First-principles data

Fe6CoGe in R-3m by r²SCAN => bulk modulus 178 GPa
CoSi2 in I4/mcm by r²SCAN => net moment 0.00 μB per atom
rock-salt RbI by r²SCAN => density 3.48 g/cm³, energy above competing phases -284 meV/atom, cohesive energy 2.73 eV/atom [experiment: density 3.55 g/cm³ (cubic, 298 K), cohesive energy 2.71 eV per atom (six-coordinate structure)]
LiH3As2O7 in C2/m by r²SCAN => bulk modulus 43 GPa
Ti2GeN in P63/mmc by r²SCAN => shear modulus 95 GPa, Young's modulus 242 GPa
MnFeGa2 in P4/mmm by r²SCAN => largest atomic moment 3.35 μB, magnetisation 0.00 T, size of the spin polarisation at Fermi level 0.00 %, lead of parallel spins over the best other order -88 meV per magnetic atom
scheelite-type BaWO4 by the RPA on formation and cohesion (on r²SCAN's orbitals) => cohesive energy by the RPA 6.15 eV per atom, formation energy by the RPA -2.81 eV per atom [experiment: formation enthalpy -407.7 kcal/mol, or -2.947 eV/atom (298 K)]
(01-12) ZrNb7 surface in R-3m by r²SCAN => surface energy 2.06 J/m²
RbHCl2 in I4/mcm by r²SCAN => shear modulus 8 GPa, Young's modulus 19 GPa
Li2Fe(CO3)2 in P21/c by HSE06 => energy of formation -1.76 eV per atom
Fe3Co in P4/mmm by r²SCAN => shear modulus 101 GPa, Young's modulus 258 GPa
(01-12) Y4Mg3Tl surface in R-3m by r²SCAN => work function 3.13 eV